Calculated properties

ωB97M-V/SMD//B3LYP-D4 gives the second intermediate in the aqueous cleavage of the Si-F bond of Si(OH)3-F by acid hydrolysis with H3O⁺ (6 further explicit waters, etchant at 1 mol/L, associative path; at this point: adduct) a Si-F Wiberg bond order (bond to the leaving group) of 0.45, an intrinsic atomic orbital charge on the central Si of 1.91 e and an intrinsic atomic orbital charge on the leaving F of -0.63 e.